Y4As3Sb (space group Cmmm), S substituting for As (site 1 of 2), 1 in 12 by HSE06 => average DOS within approximately ±0.4 eV of the Fermi level 0.104 states/eV per atom
Au2In (space group No. 36) by PBEsol => average DOS within approximately ±0.2 eV of the Fermi level 0.295 states/eV per atom, G_Hill 23.35 GPa, Hill-averaged Young's modulus 65.19 GPa, Poisson's ratio νH in the Hill approximation 0.396, longitudinal sound velocity vl (polycrystalline) 3.034 km/s, speed of sound (shear waves, polycrystal) 1.258 km/s
Cd5Zn3S6Te2 (space group R3m), neutral S vacancy (site 5 of 6), 48-atom cell, from the pure elements by r2SCAN+D3(BJ) (remark: doubtful: it includes the strain energy of another functional's geometry) => defect formation enthalpy ΔHf 3.09 eV
Ti2GaC MAX phase by PBEsol+DMFT => largest local d moment surviving at long times in the paramagnet 0.092 μ_B, largest instantaneous d-shell moment m_inst 1.554 μ_B
Ru5Ir (space group No. 189) by PET-OMat-S (machine-learned potential) => formation enthalpy -0.03 eV/atom
β-InSe (space group P63/mmc), Be substituting for Se, 1 in 16 by HSE06+D3(BJ) (remark: doubtful) => net spin magnetization integrated over the cell 0.500 μ_B, largest on-site spin moment 0.095 μ_B
CoGa2 (space group No. 225) by BEEF-vdW => average DOS within approximately ±0.4 eV of the Fermi level 0.656 states/eV per atom
Ta2VRh (space group P42/mmc), Ti substituting for Ta, 1 in 16 by optB88-vdW => average DOS within approximately ±0.4 eV of the Fermi level 0.889 states/eV per atom
RhGeTe (space group Pbca), (001) surface, 11.5 Å film by PBEsol => surface formation energy 0.88 J m-2
(110) Nb3Ru4Al surface (space group No. 123), 8.7 Å thick by r2SCAN+SOC (remark: doubtful: it includes the strain energy of another functional's geometry) => surface formation energy 2.23 J m-2
In4Al2P3Sb2As (space group R3) by r2SCAN => calculated band gap 0.25 eV
LaGeI (space group No. 164), O_{i}^{0} defect, 24 atoms/cell by HISS => average DOS within approximately ±0.4 eV of the Fermi level 0.177 states/eV per atom